Calculated properties

Compound, Case, Method, Remark, Initial-state In 1s binding energy relative to the average for indium in the defect-free film [eV], Initial-state indium 1s core-electron binding energy minus that of the same atom without the defect [eV]
amorphous InGaZnO4 (cooled at 3 K/ps), "In atom (bonded to 5 O; 2.47 Å from the defect) at an O vacancy (charge +2; the missing O was bonded to 2 In and 1 Ga; nearest metals Ga at 2.3 Å, In at 2.5 Å, Zn at 2.6 Å, In at 2.9 Å and Zn at 3.2 Å)", r²SCAN, "not checked against measurements; a learned potential made the glass; includes a lasting rearrangement of the glass; without the cell's charged background, about 0.2 eV higher per unit of positive charge; with the core hole its sign may differ", 0.30, 0.10
amorphous InGaZnO_x (In/Ga/Zn molar ratio 3/1/2), "In atom (bonded to 5 O; to 6 O without the defect; 2.65 Å from the defect) at an O vacancy (charge 0; the missing O was bonded to 4 In; nearest metals In at 2.0 Å, In at 2.1 Å, In at 2.2 Å, In at 2.6 Å and Ga at 3.5 Å)", r²SCAN, not checked against measurements; a learned potential made the glass; includes a lasting rearrangement of the glass; with the core hole its sign may differ, 0.32, 0.31